Q: What does r2SCAN ΔSCF on r2SCAN+rVV10 geometries give for a surface Ta atom (bonded to 3 N, and to N and F of the adsorbate; 0.3 Å above the adsorbate-free surface's top heavy atom) beside reacted NF3 (split into N (on Ta) and 3 × F (on Ta)) on adsorbate-free cubic-phase TaN(100) with structural distortion (surface concentration Γ = 0.65 nm⁻²) (remark: its lab check passed, but had no case like this; the thin slab distorts; the surface is metastable, as it has a lower form; the slab is probably too thin, so it may be 0.4 eV off; its calibration, in a metal, may not carry over; other products may be lower)?
A: The Ta 4f7/2 core-level binding energy relative to EF (calibrated against one experimental peak) is 25.01 eV.